{"compound": "OH-terminated α-cristobalite SiO2(101) with 4.9 single Si-OH groups per nm²", "system": "band of the bend of OH bonded to Si (mixed with the Si-O stretch of OH bonded to Si; motion of the slab's own bonds; the lower in wavenumber of 2 such; one mode per cell) at the reacting site before the step O-SiMe3* + HfCl4 → O-HfCl3* + SiMe3Cl (earlier: SiMe3(NMe2) binds at O-H and loses NMe2 as HNMe2), cell area 1.6 nm²", "method": "rev-vdW-DF2", "remark": "not checked against measurements", "infrared intensity (per cell, field normal to the surface) [km/mol]": 0.5}